Simulation summary

[r²SCAN+rVV10 with independent particles and HSE06's gap] ScAlNb₂N₄ (space group #164): electronic permittivity by independent particles = 14.06, spread of the onset of absorption between polarisations = 1.05 eV, limiting solar efficiency of a film 500 nm thick = 27.7 %, absorption coefficient at 589 nm = 9.88 per μm
[r²SCAN+rVV10 with independent particles and HSE06's gap] In₂TiOF₄ (space group #62): electronic permittivity by independent particles = 4.72, spread of the onset of absorption between polarisations = 0.37 eV, limiting solar efficiency of a film 500 nm thick = 9.6 %, absorption coefficient at 589 nm = 0.00 per μm
[r²SCAN with independent particles and HSE06's gap] AgMgF₅ (space group #15): electronic permittivity by independent particles = 2.95, Abbe number = 10.1, spread of the onset of absorption between polarisations = 0.14 eV, absorption coefficient at 589 nm = 0.00 per μm
[r²SCAN+rVV10 with independent particles and HSE06's gap] K5CuAs2 (space group P63/mmc): electronic permittivity by independent particles = 5.81, spread of the onset of absorption between polarisations = 0.04 eV, absorption coefficient at 589 nm = 7.83 per μm
[an independent-particle absorption spectrum (r²SCAN, shifted to HSE06's gap)] KNaAu₂H₆ (space group #83): electronic permittivity by independent particles = 4.37, long-wave birefringence by independent particles = 0.109, long-wave refractive index by independent particles = 2.09, Abbe number = 9.9, spread of the onset of absorption between polarisations = 0.40 eV, calculated height of the onset of absorption above the band gap = 0.23 eV
[r²SCAN+rVV10 with independent particles and r²SCAN+rVV10's gap] Na₂AuAs (space group #63): electronic permittivity by independent particles = 14.55, spread of the onset of absorption between polarisations = 0.59 eV
[r²SCAN+rVV10 with independent particles and r²SCAN+rVV10's gap] Rb₂NaAs (space group #194): electronic permittivity by independent particles = 7.06, spread of the onset of absorption between polarisations = 0.18 eV
[r²SCAN with independent particles and HSE06's gap] RbTi₂N₃ (space group #164), gap: HSE06, wavelength: 589, thickness: 500: electronic permittivity by independent particles = 8.78
[r²SCAN with independent particles and HSE06's gap] RbP₄N₇ (space group #62): electronic permittivity by independent particles = 3.80, Abbe number = 47.6, spread of the onset of absorption between polarisations = 0.37 eV, absorption coefficient at 589 nm = 0.00 per μm
[r²SCAN with independent particles and G0W0's gap] Ba₂TiSnO₆ (space group #99): electronic permittivity by independent particles = 4.15, Abbe number = 36.1, spread of the onset of absorption between polarisations = 0.39 eV, absorption coefficient at 230 nm = 1.71 per μm
[an independent-particle absorption spectrum (r²SCAN+D4, shifted to HSE06's gap)] LuTeCl (space group #59): electronic permittivity by independent particles = 5.60, long-wave birefringence by independent particles = 0.391, long-wave refractive index by independent particles = 2.37, calculated height of the onset of absorption above the band gap = 1.04 eV
[an independent-particle absorption spectrum (r²SCAN, shifted to HSE06's gap)] NaCuO₂ (space group #63): electronic permittivity by independent particles = 4.04, long-wave birefringence by independent particles = 0.744, long-wave refractive index by independent particles = 2.01, spread of the onset of absorption between polarisations = 0.50 eV, calculated height of the onset of absorption above the band gap = 0.73 eV